Computed values

atomic H on H-precovered Rh(111) (13.9 H/nm²), cell cross-section 1.01 nm^2
functional: optB88-vdW//rev-vdW-DF2
remark: the same calculation in rev-vdW-DF2 missed its lab check on clean surfaces
formation energy (against H2(g)): -0.40 eV
change in adsorption energy from the clean surface (positive if weaker): 0.06 eV

fluorine interstitial defect in a-Ga-Zn-O, Ga/Zn = 1/2, fluoride site at q = -1, F–Zn bond lengths 2.04, 2.11 and 2.15 Å, E_F at the CBM, referenced to ½F₂
functional: HISS
remark: a learned potential made the glass; not checked against measurements; one site in one model
formation energy (charge -1): -4.22 eV